Calculated properties

KLaHf$_{2}$O$_{6}$ (space group I$\bar{4}$2m, #121), neutral lanthanum-on-hafnium antisite defect, cell size N$_{atoms}$ = 40; DFT-PBEsol (remark: doubtful: the moment doesn't fit the electron count, so bands are partly filled on this k-mesh); total spin moment m$_{s}$ of the cell: 0.860 Bohr magnetons; largest atomic spin magnetic moment: 0.080 Bohr magnetons
orthorhombic tridymite (SiO$_{2}$) (space group C222$_{1}$, #20), (110) face, 13.2 Å slab; PBE+D3; electron affinity: 5.0 eV; vs measured: SiO2 (phase not stated): electron affinity 0.9 eV